formula & space group & case & functional & remark & result \\
\hline
Nb$_2$CN(11-20) slab & P3m1, No. 156 & 7.7 Å film & r2SCAN+SOC & - & workfunction 3.63 eV \\
Ni$_5$Co$_2$Mn$_2$ & C2/m, No. 12 & - & LDA & - & net magnetic moment μ 1.32 Bohr magnetons per atom \\
Na2CrF4 & P21/c & (010) surface, 14.0 Å film & PBEsol+DMFT & - & largest long-lived d-shell local moment in the paramagnetic state 3.923 μB; largest instantaneous d-shell moment m$_{inst}$ 3.951 μB \\
ZrCa$_6$Se$_8$ & Fm-3m, No. 225 & - & r2SCAN & - & calculated maximum gap around the Fermi energy 2.044 eV; calculated energy of the lowest unoccupied state relative to the highest occupied state 2.044 eV \\
CsAg2BrCl2 & Cmcm & - & SevenNet-l3i5 (machine-learned potential) & - & bulk modulus K 8 GPa \\
SrPdIn & P-62m & (10-10) surface, 19.6 Å film & HISS & - & workfunction 2.54 eV \\
La$_2$C$_2$O & - & (010) film, about 9 Å thick (on the ordered crystal's own axes), with Si for the outermost C & r2SCAN & - & workfunction 3.30 eV \\
Sn$_4$Ge$_2$STe$_5$ & P3m1, No. 156 & neutral Sn vacancy defect (VSn) (site 2 of 4), 36-atom cell & HSE06 & - & calculated maximum gap around the Fermi energy 0.557 eV; calculated energy of the lowest unoccupied state relative to the highest occupied state 0.000 eV \\
Ga$_2$In$_5$AsSb$_6$ & Cm, No. 8 & Sn dopant on a Sb site (SnSb) (site 4 of 6), 16.7% Sn & r2SCAN & doubtful: the k-mesh, or the interpolation on it, may be too coarse & average distance from the dopant site to its 4 nearest neighbors 2.774 Å \\
PbCaBa & Pnma, No. 62 & - & HSE06 & - & calculated lowest direct band-gap energy E$_{dir}$ 0.682 eV \\
Ru$_6$MnV$_5$(010) slab & Cmmm, No. 65 & 6.3 Å film & PBEsol & not the ground state & near-Fermi-level density of states (DOS, window half-width ≈ 0.2 eV) 1.099 states/eV per atom; spin polarization near the Fermi level 9.11 %; largest single-site spin moment (m$_{max}$) 2.861 μB \\
CuAuPdY$_3$Mg$_3$ & P3, No. 143 & neutral Y self-interstitial (Y$_{\mathrm{i}}$), 27-atom cell, from the pure elements & SCAN+rVV10 & doubtful: it includes the strain energy of another functional's geometry & defect formation enthalpy ΔH$_f$ 2.78 eV \\
NiHf$_3$O & Cmcm, No. 63 & - & HSE06 & - & calculated band-gap energy 0.00 eV \\
V$_3$HfC$_4$(11-20) slab & R-3m, No. 166 & 6.0 Å film & vdW-DF3-opt1 & doubtful: it includes the strain energy of another functional's geometry & surface energy γ 3.33 J/m^2 \\
Nb$_3$Ta$_3$AsP$_5$ & P1, No. 1 & neutral Ta vacancy defect (VTa) (next to 2 As and 4 P), 48-atom cell, from the pure elements & HSE06 & doubtful: it includes the strain energy of another functional's geometry & defect formation enthalpy ΔH$_f$ 4.46 eV \\
Rh$_3$V$_2$ & Immm, No. 71 & - & PBEsol & without LO-TO splitting & highest-frequency Γ mode without LO–TO splitting 262 cm⁻¹ \\